{"compound": "β-Si3N4(10-10) with 4.5 NH2 and 4.5 NH per nm²", "system": "Si atom (bonded to 2 H and 2 Cl, and to 2 N of the surface) of intact adsorbed SiH2Cl2, coverage 0.76 per nm²", "method": "r2SCAN+rVV10", "Si-H bond length (min) [Å]": 1.45, "largest bond length d(Si–H) [Å]": 1.48, "Si-Cl bond length (min) [Å]": 2.25, "largest bond length d(Si–Cl) [Å]": 2.31, "shortest Si–N_surf bond distance [Å]": 2.02, "longest adsorbate–surface Si–N bond [Å]": 2.03}